Computed values

| Compound | Symmetry | System | Theory | Remark | Formation energy E_f [eV] |
|---|---|---|---|---|---|
| Ag3Ca4Ge | R-3m | neutral missing Ag atom (next to 6 Ag and 8 Ca), 32-site supercell, all Δμ = 0 relative to the elemental phases | HSE06 | doubtful: it includes the strain energy of another functional's geometry | 0.71 |
| Pt9CuSn2 | P4/mmm | neutral Cu-on-Pt antisite (site 3 of 4), 24-atom cell, from the pure elements | PBEsol | - | 0.08 |
| Rb2TeO2F4 | I4/m | neutral missing Rb atom, 36-site supercell, all Δμ = 0 relative to the elemental phases | PBEsol | - | 5.60 |
| Y4Zn3In | R-3m | neutral Zn vacancy (8-fold site), 32-atom cell, from the pure elements | r²SCAN+SOC | doubtful: it includes the strain energy of another functional's geometry | 1.63 |